Simulation summary

Formula, Space group, Method, Electron band mass [m_e]
Sr₂Ca₂Sb₂Te, "I4/mmm, #139", PBEsol, 0.09